First-principles data

## Al2SnO5 (Cmcm), Fe on Al's site
the study of a defect (r2SCAN, against HSE06's band edges) results
defect's formation energy in mid-gap, under the growth that favours it: 0.31 eV

## Cd3BeS4 (I-42m), Ga_Be
the study of a defect (r2SCAN, against HSE06's band edges) results
defect's formation energy in mid-gap, under the growth that favours it: -0.58 eV
defect's formation energy in mid-gap on its cheapest site, under the growth that favours it: -0.58 eV

## Bi4O4Se3 (Amm2), In_Bi
the study of a defect (r2SCAN, against HSE06's band edges) results
defect's formation energy in mid-gap, under the growth that favours it: 0.53 eV
defect's formation energy in mid-gap on its cheapest site, under the growth that favours it: 0.53 eV

## alpha-quartz SiO2 (P3221), P_Si
the study of a defect (r2SCAN, against HSE06's band edges) results
defect's formation energy in mid-gap, under the growth that favours it: 0.21 eV

## CdIn2GeN4 (I-42m), In_Cd
the study of a defect (r2SCAN, against HSE06's band edges) results
defect's formation energy in mid-gap, under the growth that favours it: -1.46 eV

## Al2SbP (I-42d), interstitial Ag
the study of a defect (r2SCAN, against HSE06's band edges) results
defect's formation energy in mid-gap, under the growth that favours it: 1.61 eV
interstitial's formation energy in mid-gap, from its element: 1.61 eV

## β-Si3N4 (P63/m), Si_N
the study of a defect (r2SCAN, against HSE06's band edges) results
defect's formation energy in mid-gap, under the growth that favours it: 5.09 eV

## Pb3ZrTi2O9 (Pmm2), Ga on Zr's site
the study of a defect (r2SCAN, against HSE06's band edges, with one trapped carrier's self-interaction removed) results
defect's formation energy in mid-gap, under the growth that favours it: -0.27 eV

## beta-GeS2 (P21/c), Au on Ge's site
the study of a defect (r2SCAN+rVV10, against HSE06's band edges) results
defect's formation energy in mid-gap, under the growth that favours it: 1.86 eV

## B8 MgTe, Tl_Mg
the study of a defect (r2SCAN+rVV10, against HSE06's band edges, with one trapped carrier's self-interaction removed) results
defect's formation energy in mid-gap, under the growth that favours it: 1.03 eV

## Ag6SiO4(SO4) (I41/amd), Mg_i
the study of a defect (r2SCAN, against HSE06's band edges) results
defect's formation energy in mid-gap, under the growth that favours it: 2.33 eV
interstitial's formation energy in mid-gap, from its element: -3.47 eV

## orthorhombic Y2TiO5, Al_i
the study of a defect (r2SCAN, against HSE06's band edges, with one trapped carrier's self-interaction removed) results
defect's formation energy in mid-gap, under the growth that favours it: -0.93 eV
interstitial's formation energy in mid-gap, from its element: -1.98 eV